Computed values

According to r²SCAN on HSE06 geometries, a pair made of beryllium substituting for gallium and phosphorus substituting for nitrogen in wurtzite gallium nitride (charge 0, spin 1/2, about Cs symmetry, nucleus: Ga with 4 N at 1.97 to 1.98 Å, 3.14 Å from the atom with the most spin) has a nuclear quadrupole coupling constant (NQCC) of gallium-69 of 7.13 MHz and a spin density integrated over the atom's Voronoi cell of -0.001 electrons.